Computed values

crystal, symmetry, case, method, result
Fe11Ti4O20, #15, -, r2SCAN+U, mean atomic volume 11.1 Å3/atom
Ni2HfO4, #115, -, r2SCAN+U, E_f -2.32 eV per atom
Sb(BF4)F4, #63, -, HSE06, theoretical bandgap energy 7.03 eV
LiMn2Si, #225, -, r2SCAN, E_f -0.22 eV per atom
BeScON, #29, -, HSE06, theoretical minimum direct energy gap 1.94 eV
(20-1)-oriented aluminum orthoborate surface, #12, -, r2SCAN, surface energy 0.19 J/m^2
YTaN, #59, spin-restricted, r2SCAN, ρ_calc 9.76 g/cm³; atomisation energy per atom 6.83 eV per atom; total DOS at the Fermi energy 0.446 per eV per atom
MnNi2Bi, Pmmn, -, r2SCAN+rVV10, magnetization M 0.00 Bohr magnetons per atom